Computed values

According to hybrid DFT (HSE06), CuAgIn2Se4 (space group I-4) (remark: doubtful: it includes the strain energy of another functional's geometry) has a mixing energy relative to CuInSe2 and AgInSe2 in the I-42d structure of 6.098 meV atom⁻¹.